PBE predicts that In6AlGaN8 in Cm (remark: doubtful: it includes the strain energy of another functional's geometry) has an alloy formation enthalpy from the C2/m parent compounds In3AlN4 and In3GaN4 of 0.647 meV atom⁻¹.